yttrium zinc nitride Y<sub>3</sub>ZnN in Cmcm, no. 63, (100) facet, 3.5 Å film by r²SCAN → density of states N(E) averaged over approximately E<sub>F</sub> ± 0.4 eV 0.779 states/eV per atom
Ba2GaSnAs in P21/m, (010) surface, 6.9 Å film by GGA-PBEsol → E<sub>surf</sub> 0.66 J m⁻²
intermetallic Ag<sub>2</sub>Cu<sub>3</sub> in I4/mmm, no. 139, (001) facet, 8.7 Å film by r²SCAN → E<sub>surf</sub> 0.98 J m⁻²
intermetallic Lu<sub>5</sub>Ir<sub>2</sub> in C2/c, no. 15, (110) facet, 11.6 Å film by r²SCAN → calculated energy gap 0.00 eV
Fe2Co3 in I4/mmm by r²SCAN → density of states N(E) averaged over approximately E<sub>F</sub> ± 0.4 eV 0.449 states/eV per atom, degree of spin polarisation around E<sub>F</sub> -41.27 %, maximum spin magnetic moment on a single atom 2.908 μB
SnGeSi4 in P3m1, neutral Si vacancy (site 7 of 8), 36-atom cell by HSEsol → density of states N(E) averaged over approximately E<sub>F</sub> ± 0.4 eV 0.111 states/eV per atom
Ga<sub>4</sub>N<sub>2</sub>PAs in Cm, no. 8, (010) facet, 8.8 Å film by MACE-MPA-0 (machine-learned potential) → E<sub>surf</sub> 0.30 J m⁻²
intermetallic FePt<sub>3</sub>Cu<sub>2</sub> in Cmmm, no. 65 by GGA-PBEsol → lattice parameter a 3.876 Å, unit cell dimension b 11.66 Å, unit-cell edge length c 7.089 Å, volumetric mass density 15.93 g/cc, mean nearest-neighbor separation 2.610 Å, minimum nearest-neighbour distance 2.603 Å